MgCN2 [R-3m] by RS-DDH+SOC -> calculated smallest direct gap 7.051 eV
PbLa2TiO6 [P2_1/c] by DD-RSH-CAM+SOC -> calculated band gap 3.47 eV
LiYI4 [C2/m] by rVV10 (remark: doubtful) -> mean electron effective mass 0.80 m_e
RbPtO6Br [P312] by PBEsol (remark: doubtful) -> static dielectric constant 9.6